formula	symmetry	system	method	average volume per atom [Å³/atom]
BrCl3GaNa	Cm, no. 8	-2.4% uniaxial strain along [010]	PET-OMAD-S (machine-learned potential)	29.8